Computed values

Crystal  Symmetry  Case  Method  Result
TaPt2  Pnma  (001) surface, 17.0 Å film  r2SCAN  mean nearest-neighbor separation 2.661 Å; distance between the top and bottom atomic planes of the slab 15.72 Å; separation of the closest pair of atoms 2.583 Å
tetragonal Y5SnSe4  I4/m  (1 0 0)-oriented surface, film thickness 18.3 Å  r2SCAN  mean nearest-neighbor separation 2.852 Å; distance between the top and bottom atomic planes of the slab 17.72 Å; separation of the closest pair of atoms 2.719 Å
tetragonal Hf2TaSi2  P4/mbm  (1 0 0)-oriented surface, film thickness 16.9 Å  r2SCAN  mean nearest-neighbor separation 2.573 Å; distance between the top and bottom atomic planes of the slab 15.72 Å; separation of the closest pair of atoms 2.417 Å
rhombohedral BaAg2Al  R-3m  (11-20)-oriented surface, film thickness 11.4 Å  r2SCAN  mean nearest-neighbor separation 2.855 Å; distance between the top and bottom atomic planes of the slab 9.484 Å; separation of the closest pair of atoms 2.645 Å
Sr2AuIn3  Cm  (010) surface, 4.9 Å film  r2SCAN  mean nearest-neighbor separation 2.945 Å; distance between the top and bottom atomic planes of the slab 2.825 Å; separation of the closest pair of atoms 2.765 Å
rhombohedral SrSn2As2  R-3m  (11-20)-oriented surface, film thickness 4.2 Å  r2SCAN  mean nearest-neighbor separation 2.704 Å; distance between the top and bottom atomic planes of the slab 2.075 Å; separation of the closest pair of atoms 2.617 Å
orthorhombic perovskite CaVO3  -  (1 0 0)-oriented surface, film thickness 10.6 Å  r2SCAN  mean nearest-neighbor separation 1.928 Å; distance between the top and bottom atomic planes of the slab 10.20 Å; separation of the closest pair of atoms 1.695 Å
V2Ni3  Cmcm  (001) surface, 8.2 Å film  PBEsol  mean nearest-neighbor separation 2.389 Å; distance between the top and bottom atomic planes of the slab 6.014 Å; separation of the closest pair of atoms 2.374 Å
tetragonal BaGaAlTe4  P4/nbm  (1 0 0)-oriented surface, film thickness 8.4 Å  HSE06  mean nearest-neighbor separation 2.755 Å; distance between the top and bottom atomic planes of the slab 7.284 Å; separation of the closest pair of atoms 2.618 Å
hexagonal WTe2  P-6m2  two-dimensional crystal, 2 ML  r²SCAN+rVV10  mean nearest-neighbor separation 2.722 Å; separation of the outermost nuclei along the surface normal 10.71 Å; average interlayer spacing 7.112 Å
monoclinic Ni8Cu3  C2/m  (1 0 0)-oriented surface, film thickness 11.3 Å  PBEsol  mean nearest-neighbor separation 2.414 Å; distance between the top and bottom atomic planes of the slab 10.82 Å; separation of the closest pair of atoms 2.367 Å
YIn6  -  film, in (100) orientation,, ~10 Å thick, outermost In replaced by Ga  PBEsol  mean nearest-neighbor separation 2.832 Å; separation of the outermost nuclei along the surface normal 7.772 Å; separation between a replacement atom and the closest atom in the rest of the thin film 2.785 Å
MnAu2Zn  -  (110) film, about 9 Å thick, with Pt for the outermost Au  PBEsol  mean nearest-neighbor separation 2.627 Å; separation of the outermost nuclei along the surface normal 6.796 Å; separation between a replacement atom and the closest atom in the rest of the thin film 2.544 Å
WMoTe2SSe  -  two-dimensional crystal  r2SCAN  mean nearest-neighbor separation 2.531 Å; separation of the outermost nuclei along the surface normal 3.807 Å; length of lattice vector a 3.400 Å; b 5.848 Å; average nearest-neighbor distance around S (CN = 3) 2.412 Å; average nearest-neighbor distance around Te (CN = 3) 2.729 Å
monoclinic Ru6Pt  C2/m  (1 0 0)-oriented surface, film thickness 4.4 Å  PBEsol  mean nearest-neighbor separation 2.515 Å; distance between the top and bottom atomic planes of the slab 3.543 Å; separation of the closest pair of atoms 2.486 Å
9R Li  -  (0001)-oriented surface, film thickness 7.4 Å  r2SCAN  mean nearest-neighbor separation 2.960 Å; distance between the top and bottom atomic planes of the slab 4.735 Å; separation of the closest pair of atoms 2.960 Å